Calculated properties

According to HSE06, Sr on Hf's site next to a vacancy of O in HfO2 in Pca21 (charge +1, spin 1/2, on the O site with 3 Hf at a mean 2.10 Å, about C1 symmetry, nucleus: Hf with 7 O at 2.07 to 2.23 Å, 2.07 Å from the atom with the most spin) (remark: this charge is never the stable one; the electron may be partly the host's own; the isotropic part lacks core polarization) has an isotropic ¹⁷⁷Hf hyperfine coupling a of -12.7 MHz and an axial ¹⁷⁷Hf hyperfine coupling b (A∥ = a + 2b) of -0.69 MHz.